Compound  Symmetry  Functional  Binding energy of the lowest direct exciton [eV]  Energy of the lowest bright exciton [eV]  Refractive index at 589 nm with excitons
Mg₆O₈Ti  No. 225  HSE06+BSE  1.858  3.874  1.900